formula, method, relaxation energy of the first electron [eV], optical depth of the first electron [eV], binding energy [eV]
polar HfO₂ containing a three-coordinate vacancy with Δμ(O) set to −2.6 eV, "r2SCAN (Freysoldt)", 1.04, 3.27, 0.000